amorphous indium zinc oxide with an atomic In:Zn ratio of 1:1, pristine
functional: r2SCAN ΔSCF
remark: such values missed their lab check; a learned potential made the glass
change in the mean binding-energy difference O 1s less Zn 2p (relative to crystalline ZnO, highest of 4 quenched samples): -0.45 eV
scatter (1σ) of the change in the mean binding-energy difference O 1s less Zn 2p (over 4 quenched samples): 0.06 eV